Simulation summary

With r2SCAN, we obtain for B interstitial in a-Ru37Ta37N26 (relaxed from the largest voids, mean over sites) (remark: a learned potential made the glass) a B Bader charge in the transition state for the lowest-barrier migration hop of 0.58 e, a QTAIM atomic volume of B at the saddle point of the hop with the smallest migration barrier of 7.0 Å3, a magnetic moment of B at the easiest hop's saddle of 0 μB and a nearest-neighbour distance of B at the saddle point of the lowest-barrier hop of 1.42 Å. Calculations on B at an Ti site in a-Ti35Al15N50 (mean over sites) with r2SCAN (remark: a learned potential made the glass) yield a Bader partial charge of boron of 2.23 e, a volume enclosed by the zero-flux surfaces around B of 2.0 Å3, a local magnetic moment of B of 0 μB and a distance from B to its nearest neighbor of 1.47 Å.